First-principles data

Compound  System  Functional  Remark  Result
α-Al2O3  F dopant on an O site next to a Ga dopant on an Al site, ground-state configuration in each charge state  HSE  not checked against measurements  lowest principal value of the force dipole tensor at defect charge q = -1, Fermi level at the top of the valence band (positive when it dilates the crystal) 12.8 eV; intermediate principal double-force moment of the defect (elastic dipole, positive = expansive), charge -1, Fermi level at the top of the valence band 27.5 eV; largest principal value of the elastic dipole tensor in charge state -1 with the Fermi level at the VBM (positive for lattice expansion) 30.0 eV
amorphous Ga-Zn oxide (Ga:Zn = 1:5)  Ga atom (bonded to 4 O at 1.83 to 1.87 Å), defect-free, quenched sample 5  r²SCAN  such values missed their lab check; a learned potential made the glass  C_Q(⁷¹Ga) -9.6 MHz; EFG asymmetry parameter η 0.86
amorphous In-Ga mixed oxide with a molar In-to-Ga ratio of 1:2  O atom (bonded to 1 In and 2 Ga; 3.51 Å from the defect) (the higher in coupling of 2 such) at an O vacancy (charge +2; the missing O was bonded to 2 In and 1 Ga; nearest metals In at 1.6 Å, Ga at 2.6 Å, In at 2.6 Å, Ga at 3.1 Å and Ga at 3.6 Å)  r²SCAN  such values missed their lab check; a learned potential made the glass; includes a lasting rearrangement of the glass  ¹⁷O quadrupolar coupling constant C_Q 4.69 MHz; EFG asymmetry parameter η 0.45
WO3 in non-crystalline form  reaction W-O + H2O → W-OH + H-O of one molecule with one W-O bond, for one 1.69 Å W–O bond taken as typical, the attacked W having 5 O neighbours and the leaving O having 1 W neighbours  transition-state theory on r2SCAN+rVV10  not checked against measurements; a learned potential made the glass; its cells are open ones, with large voids; the attacked bond doesn't fully break; no tunnelling or back reaction  log10 prefactor (s⁻¹, incl. ZPE term, 25 °C) 14.8; log10 prefactor (s⁻¹, incl. ZPE term, 400 °C) 13.7; log10 prefactor (s⁻¹, incl. ZPE term, 900 °C) 13.4